Simulation summary

Compound	Symmetry	Functional	Remark	Result
Mn3Sn	Pmmn	r²SCAN	-	V_zz at the Sn nucleus -3.63 ×10²¹ V/m²; asymmetry parameter η of the Sn EFG tensor 0.17
Sc2PSe	R-3m	r²SCAN	-	L* (CIELAB colour) 59; CIE 1976 a* coordinate 0.00; yellowness (b*) -6; C* value in CIELAB color space 6
Mg2CuAu4In	R-3m	r²SCAN	-	V_zz at the Mg nucleus 0.29 ×10²¹ V/m²; asymmetry parameter η of the Mg EFG tensor 0.00; absolute value of eQV_zz/h at the magnesium nucleus 1.41 MHz; highest nuclear quadrupole resonance frequency of magnesium 0.422 MHz; V_zz at the Cu nucleus -0.55 ×10²¹ V/m²; asymmetry parameter η of the Cu EFG tensor 0.00
MgNi5Zn4	P4/mmm	r²SCAN	-	wavelength of the dip in R(λ) 390 nm; R_min at the reflectivity dip 30 %
LaRhPdAs2	P4/nmm	r²SCAN	-	R at λ = 450 nm 41 %; R at λ = 550 nm 35 %; R at λ = 633 nm 42 %; R at λ = 650 nm 44 %
Hf2Mn3Al	R-3m	r²SCAN	metallic, and in good metals electrons carry most of the heat	Pugh's ratio B/G 1.09; v_l 4.80 km s⁻¹; transverse wave speed c_T 3.08 km s⁻¹; average speed of sound 3.39 km s⁻¹; characteristic Debye temperature Θ 398 K; minimum lattice thermal conductivity κ_min 0.95 W/m-K
Sc4PdPt2Zn	R-3m	r²SCAN	-	wavelength of the dip in R(λ) 450 nm; R_min at the reflectivity dip 24 %
KTi2F7	P2/m	r2SCAN+U shifted to the HSE06 gap	-	n_b(589 nm) 1.53; refractive index at 589 nm at 6° to the c axis 1.55; RI at 589 nm (almost normal to the bc plane) 1.58